Calculated properties

crystal, symmetry, case, method, remark, result
initially unpassivated ruthenium (10-10) surface with iodine adsorbed to an areal density of 6.5 atoms/nm², -, "reaction I(g) → I(surface), cell area 0.92 nm²", rev-vdW-DF2//r2SCAN+rVV10, r2SCAN+rVV10 missed its lab check; its electronic state is in doubt; r2SCAN+rVV10's magnetism here may be an artefact, "coverage-averaged reaction energy, 0 → this coverage -3.41 eV"
the reaction TiI4(g) + 7/3 SiH3CH3(g) → TiSi(s) + 4/3 SiI3CH3(g) + 3 H2(g) + CH4(g), -, -, rev-vdW-DF2, "this method missed its lab check, putting depositions too far uphill", reaction energy (electronic) -0.44 eV; reaction Gibbs energy at 200 °C with all gaseous species at partial pressures of 1 bar -1.30 eV; reaction Gibbs energy at 300 °C with all gaseous species at partial pressures of 1 bar -1.46 eV; reaction Gibbs energy at 400 °C with all gaseous species at partial pressures of 1 bar -1.63 eV
clean (110)-oriented GaAs surface, -, "C atom (in C2H6N; bonded to 3 H and N; one of 2 alike) of the adsorbed product of the step Ti(NMe2)4 → Ti(NMe2)3* + NMe2*, adsorbate coverage of 0.74 per nm²", r2SCAN ΔSCF on r2SCAN+rVV10 geometries, "its lab check passed, but had no case like this; the product may have lower forms", "C 1s core ionization energy (relative to the vacuum level of the surface with no adsorbate, calibrated using one experimental peak) 290.03 eV"
Zr, P63/mmc, "F interstitial migration, direction of maximum diffusivity, only weakly anisotropic, in 1 bar HF + 1 bar H2, extrapolated from the dilute limit ignoring compound formation", r2SCAN + harmonic transition-state theory, "not checked against measurements; beyond the dilute limit, so only a formal value", log10 permeability in atoms/(m·s) at 100 °C 19.7; log10 permeability in atoms/(m·s) at 400 °C 18.9; log10 permeability in atoms/(m·s) at 800 °C 18.6
Ti2N, P42/mnm, "chlorine trapped by the titanium vacancy, Cl coordinated by 5 Ti and 4 N", r2SCAN, "rough, from a coarse k-mesh", relaxation volume 5.9 Å3
Sb2Te3, -, "antimony recoil atom, tetradymite, 140-atom cell, T = 0 K, lattice relaxed with r2SCAN+rVV10, knock-on atom with 6 Te neighbours, launched along [-0.38 -0.62 1 0.15], 31° from pointing straight at a bonded neighbour, 1.5 Å miss distance from the Te atom 2.6 Å ahead", r2SCAN molecular dynamics, not checked against measurements; from the kinematics of one head-on collision with a free atom, threshold H ion energy for any lasting displacement damage 222 eV; threshold He ion energy for any lasting displacement damage 58.7 eV; threshold B ion energy for any lasting displacement damage 24.2 eV; threshold F ion energy for any lasting displacement damage 15.5 eV; threshold Ar ion energy for any lasting displacement damage 9.73 eV; threshold As ion energy for any lasting displacement damage 7.68 eV
amorphous Ga-Zn mixed oxide with a molar Ga-to-Zn ratio of 2:1, -, "O atom (bonded to 1 Ga and 2 Zn; 3.21 Å from the defect) at an O vacancy holding one H (charge +1; as H on metal; the missing O was bonded to 2 Ga and 1 Zn; nearest metals Zn at 1.7 Å, Ga at 1.8 Å, Ga at 3.1 Å, Ga at 3.3 Å and Ga at 3.3 Å)", r2SCAN, "not checked against measurements; a learned potential made the glass; without the cell's charged background, about 0.2 eV higher per unit of positive charge; with the core hole its sign may differ", "initial-state O 1s core-level binding energy shift relative to the O average in the defect-free film -0.77 eV; O 1s binding energy shift without final-state effects, relative to the same atom in the absence of the defect -0.13 eV"
wet-etch step in which HCl in water breaks the Ge-O bond of Ge(OH)F2-OSiH3 (cluster model of the oxide formed on SiGe), -, "3 extra explicit H2O, [preassociated etchant] = 1 M, associative mechanism", PBE0-D3(BJ)/SMD//B3LYP-D4, "this method missed its lab check; the change with temperature is unreliable; another path, with a much lower barrier, may be taken instead", log10 of the per-bond transition state theory rate in s⁻¹ at 80 °C with 1 M preformed etchant complex 7.9
A-La2O3, -, Pt interstitial (Pt_i), r2SCAN, this charge state isn't settled, "net atomic charge of Pt from Bader analysis, defect charge state -2 -0.96 e"
wurtzite AlN, P63mc, "Mg on Al's site next to a vacancy of Al, charge 0, spin 1, about Cs symmetry, nucleus: Al with 4 N at 1.87 to 1.88 Å, 5.11 Å from the atom with the most spin, mean of 2 alike", DD-PBE0 on HSE06 geometries, the ground state is unsure; may be spin-contaminated, ²⁷Al nuclear quadrupole coupling constant (NQCC) 2.96 MHz; net unpaired spin inside the atomic Voronoi polyhedron 0.001 electrons
Ge segregant at the Ta-terminated Cu(111)/WC-type TaN(0001) coincidence interface, -, "1 solute per 0.66 nm², 4:3 surface unit cell match, twist angle 30°, TaN strain -0.6% and -0.6%", RPBE, "the same calculation in r2SCAN missed its lab check; an idealized interface, with no sites tried inside the TaN; the conductor would break within itself first", "Rice-Wang change in work of separation per solute atom, solute on the TaN fracture surface (negative if embrittling) -0.81 eV"
ordered Hf0.5Zr0.5O2, Pc, "C-for-O substitution adjacent to a Si-for-Hf substitution (C_O–Si_Hf), polar orthorhombic phase, Hf and Zr in alternate (001) planes, charge -1, spin 1/2, on the O site with 2 Hf and 2 Zr at a mean 2.19 Å, about C1 symmetry, nucleus: Hf with 6 O at 2.04 to 2.36 Å and 1 C at 2.35 Å, 2.35 Å from the atom with the most spin", DD-PBE0 on HSE06 geometries, this charge is never the stable one, net unpaired spin inside the atomic Voronoi polyhedron 0.040 electrons
a-In2O3, -, "O atom (bonded to 4 In at 2.14 to 2.20 Å), no defects, quench #6", HSE06 on r2SCAN geometries, such values missed their lab check; a learned potential made the glass, nuclear quadrupole coupling constant C_Q of ¹⁷O 1.59 MHz
atomic H adsorbed on Al-terminated θ-CuAl2(001) precovered with 10.9 H per nm², -, 1.83 nm² cell, rev-vdW-DF2, -, closest H(ads)–Al(surf) contact 1.60 angstrom
the reaction MoOCl4* → MoCl4* + O* on Mo(321) precovered with 7.2 Cl per nm², -, 1.11 nm² cell, harmonic transition-state theory on optB88-vdW//rev-vdW-DF2, "the same calculation in rev-vdW-DF2 missed its lab check on clean surfaces' barriers; the layer rearranges into a higher form than its reference, and a lower one may exist; any barrier to entering the layer is left out; further bonds break past the saddle", "log₁₀ of the reaction probability per gas-surface collision at 300 °C, without blocking by the layer 0.0"
"bare WC(0001), ending in W", -, "ordered monolayer of the phosphonic acid C8H19O3P (R-PO(OH)2 → RPO3H* + ½ H2, R = octyl), 3.9 molecules per nm², 2 per cell", rev-vdW-DF2, not checked against measurements, "grafting energy per molecule from the vapour onto the ungrafted surface (favourable when negative) -3.30 eV; ΔE_rxn per unit area (vs uncoated surface + gas, negative if exothermic) -12.9 eV/nm²; φ (uncoated substrate) 5.13 eV"
amorphous Si44O66 cell representing SiOₓ at x = 1.5, -, "one He atom, most favorable site in one cell, center to nearest glass atom 3.02 Å before insertion, shortest contact after insertion 3.03 Å for He–O, no thermal motion", r2SCAN+rVV10, the glass is a bond-switching model, harmonic vibrational frequency of the guest's highest mode with the glass atoms frozen 140 cm⁻¹; harmonic wavenumber ν̃ of the 2nd highest guest mode in a rigid glass matrix 100 cm⁻¹; harmonic vibrational frequency of the guest's 3rd highest mode with the glass atoms frozen 80 cm⁻¹
"hydroxylated monoclinic HfO2(-111), with 2.3 terminal OH and 2.3 bridging OH per nm²", -, "surface Hf atom (bonded to 6 O, and to O of the adsorbate; 1.6 Å below the adsorbate-free surface's top heavy atom) beside the adsorbed product of the step O-Zr(C5H5)(NMe2)2* + H2O → O-Zr(C5H5)(NMe2)(OH)* + HNMe2 (earlier: ZrCp(NMe2)3 binds at O-H and loses NMe2 as HNMe2), coverage 0.76 per nm²", HSE06 ΔSCF on r2SCAN+rVV10 geometries, "its lab check passed, but had no case like this; its calibration, in a metal, may not carry over; the product may have lower forms; less sure for a transition metal in a compound", "Hf 4f7/2 core ionization energy (relative to the vacuum level of the surface with no adsorbate, calibrated using one experimental peak) 21.48 eV"
reaction Ru(Me-amd)(CO)* → Ru(CO)* + Me-amd* on Al/Ru-terminated RuAl(110), -, "Me-amd: N,N'-dimethylacetamidinate", rev-vdW-DF2, this method missed its lab check, transition-state energy relative to the adsorbed reactant 0.67 eV
interstitial H in the HfO2/Si(001) interface region, -, "0.7 Å into the amorphous HfO2 from interface 1, the upper (001) face of Si against HfO2, bonded to 1 O at charge +1, bonded to 1 Hf + 1 Si at charge -1, Fermi level at the VBM of Si, against H2 molecules", r2SCAN, one site in one model; its depth differs with its charge; not checked against measurements, E_form(q = +1) -0.67 eV
solution-phase reaction H2O + Ti(OH)3(NHTiF3) → Ti(OH)3(NH2) + TiF3(OH) (solvent: water), -, "1 molar in pure water, molecules treated as undissociated, explicit solvent omitted", LC-ωPBE-D3(BJ)/SMD//B3LYP-D4, checked against only a few measurements, Δ_rG(25 °C) -92.1 kJ/mol
CuPd, Pm-3m, "under (110)[1-11] shear, all other stress components relaxed", r2SCAN, "not checked against measurements; so low a stress is rough, and there may be a later peak; in r2SCAN an instability sets in before the peak", engineering shear strain at peak shear stress 11.4 %
clean (100)-oriented MgO surface, -, "F atom (bonded to Cl) of intact adsorbed ClF3, adsorbate coverage of 0.71 per nm²", r2SCAN on r2SCAN+rVV10 geometries, "at best metastable, as a reacted form is lower", Bader effective charge of fluorine in the ground state -0.46 e
TaN, Fm-3m, "freestanding 0.22-nm-thick (100)-oriented thin film, 1 monolayer, 300 K, transport along [011]", r2SCAN, "not checked against measurements; magnetic here, unlike the bulk, perhaps spuriously", ballistic conductance per unit width 4.58 G₀/nm; ballistic electrical conductance divided by cross-section area 1.61 ×10¹⁵ S/m²; ratio of ballistic conductance per cross-sectional area to that of the bulk 0.980; σ/σ_bulk (same constant τ) 0.760; ratio of majority-spin to total ballistic conductance 52 %
SiC, F-43m, "strained along the (110) plane normal, no lateral cell relaxation", RPBE, -, true tensile stress at 18% strain 48.3 GPa; true tensile stress at 21% strain 50.2 GPa; true tensile stress at 24% strain 51.2 GPa; true tensile stress at 27% strain 51.1 GPa; true tensile stress at 30% strain 50.2 GPa; true tensile stress at 33% strain 48.7 GPa
hexagonal wurtzite Al0.67Sc0.33N(0001) slab between the Ti-terminated (111) surfaces of two TiN electrodes shorted together, -, "8 cation planes thick, ordered alloy with zigzag chains of the rarer cation, rock-salt TiN strained to fit the film, abrupt single-domain model, with Mo in place of the metal of the electrode's first plane at its top interface, polarized away from the top interface, planes counted from the interface that the polarization points away from", r2SCAN+rVV10, not checked against measurements; the electrode is strained by up to 5.6%; an electrode reconstructed, "polar cation–anion offset (out of plane, cation plane no. 1) 0.58 angstrom; polar cation–anion offset (out of plane, cation plane no. 2) 0.52 angstrom; polar cation–anion offset (out of plane, cation plane no. 3) 0.52 angstrom; polar cation–anion offset (out of plane, cation plane no. 4) 0.53 angstrom; polar cation–anion offset (out of plane, cation plane no. 5) 0.53 angstrom; polar cation–anion offset (out of plane, cation plane no. 6) 0.53 angstrom"
"thermal ALD of TiSi2 on Si/Ti-terminated C54-TiSi2(131) (axes a < b < c) from Ti(CH3CH(CH3)O)4, then SiH4", -, "doses: 10 Pa for 2 s then 100 Pa for 10 s, with 5 s purges", a mean-field microkinetic model on rev-vdW-DF2 (worse than guessing on published processes), "this model missed its lab check; growth from the precursor alone may be false; the model has no sink for the precursor's carbon, so any that stays limits growth; saturation is unsure, as dense layers rebuild the surface; no growth of TiSi2, with solid SiC favoured; that may be false, as this functional puts deposition too far uphill", net areal density of Si atoms added per cycle at 100 °C 0.00 atoms/nm²; net areal density of Ti atoms added per cycle at 100 °C 0.00 atoms/nm²; net areal density of Si atoms added per cycle at 200 °C 0.00 atoms/nm²; net areal density of Ti atoms added per cycle at 200 °C 0.00 atoms/nm²; net areal density of Si atoms added per cycle at 300 °C 0.00 atoms/nm²; net areal density of Ti atoms added per cycle at 300 °C 0.00 atoms/nm²
the reactant complex of the gas-phase ligand exchange Cu(iPr-amd) + SiH2Cl2 → CuH + SiHCl2N(C(CH3)(NCH(CH3)2))(CH(CH3)2), -, "singlet; iPr-amd: N,N'-diisopropylacetamidinate", PW6B95-D3(BJ)//ωB97X-D3(BJ), not checked against measurements, enthalpy at 298 K with respect to the infinitely separated reactants -93.5 kJ/mol
α-cristobalite SiO2 (101) with silanol number α_OH = 4.9 nm⁻² (single silanols), -, "surface O atom (bonded to Si, and to Mg of the adsorbate; 0.3 Å below the adsorbate-free surface's top heavy atom) beside the adsorbed product of the step O-Mg(EtCp)* + O3 → O-Mg(EtCpO3)* (earlier: Mg(EtCp)2 binds at O-H and loses EtCp as EtCpH), adsorbate coverage of 0.61 per nm²", PBEsol ΔSCF on r2SCAN+rVV10 geometries, "its lab check passed, but had no case like this; the product may have lower forms", "O 1s core ionization energy (relative to the vacuum level of the surface with no adsorbate, calibrated using one experimental peak) 535.82 eV; O 1s CLS relative to the substrate component -2.12 eV"
(110) surface of silicon with every outermost atom terminated by a single fluorine atom, -, "etch step (*Si)(*SiF)2SiF + HCl(g) → (*Si)(*SiF)SiClF + *SiHF (HCl breaking the Si-Si chain bond), in-plane cell area of 1.25 nm²", HSE06-D3(BJ)//r2SCAN+rVV10 with a ωB97M-V cluster correction, not checked against measurements, binding energy of the reactant to the surface (negative if bound) -0.20 eV; product energy relative to the separated reactants 0.11 eV
"In-Ga-Zn oxide (amorphous, 3:1:1 metal atomic ratio)", -, "O atom (bonded to 2 In and 1 Ga at 1.84 to 2.19 Å), no defects, quench #8", HSE06 on r2SCAN geometries, such values missed their lab check; a learned potential made the glass, nuclear quadrupole coupling constant C_Q of ¹⁷O 4.91 MHz
bare anatase TiO2(101), -, "Si atom (bonded to H and 3 N) of intact adsorbed SiH(NMe2)3, coverage 0.86 per nm²", r2SCAN ΔSCF on r2SCAN+rVV10 geometries, "its lab check passed, but had no case like this; at best metastable, as a reacted form is lower", "Si 2p3/2 core ionization energy (relative to the vacuum level of the surface with no adsorbate, calibrated using one experimental peak) 107.24 eV"